tetragonal Ru4YSi2 (No. 136) by DFT-r2SCAN => mean Bader charge (Y) 1.74 e, mean Bader charge (Ru) -0.51 e, mean Bader charge (Si) 0.15 e
Ta2PtTe6 (C2/m) by r2SCAN+rVV10 => mean Bader charge (Pt) -0.44 e, mean Bader charge (Ta) 1.37 e, mean Bader charge (Te) -0.38 e
Tl2CaUSe4 (P2/m) by r2SCAN+rVV10 => mean Bader charge (Tl) 0.56 e, mean Bader charge (Ca) 1.49 e, mean Bader charge (U) 1.96 e, mean Bader charge (Se) -1.14 e
orthorhombic Ca2Si (Pnma) by DFT-r2SCAN => mean Bader charge (Ca) 1.31 e, mean Bader charge (Si) -2.63 e
Fr2Li3GaO4 (Ibam) by DFT-r2SCAN => mean Bader charge (Fr) 0.81 e, mean Bader charge (Li) 0.89 e, mean Bader charge (Ga) 1.76 e, mean Bader charge (O) -1.51 e
Zr3NiAl2C (Fd-3m) by DFT-r2SCAN => mean Bader charge (Zr) 1.45 e, mean Bader charge (Ni) -2.39 e, mean Bader charge (Al) 0.16 e, mean Bader charge (C) -2.27 e
cubic VNi3Te4 (No. 215) by DFT-r2SCAN => mean Bader charge (Ni) 0.03 e, mean Bader charge (V) 1.13 e, mean Bader charge (Te) -0.30 e
triclinic C13H11IN2O4S (No. 2) by r2SCAN+rVV10 => mean Bader charge (C) 0.02 e, mean Bader charge (H) 0.12 e, mean Bader charge (O) -0.94 e, mean Bader charge (N) -0.57 e, mean Bader charge (S) 3.19 e, mean Bader charge (I) 0.12 e